Simulation summary

According to optB86b-vdW, InSBr (R3m) has an atomic volume of 26.5 Å³/atom.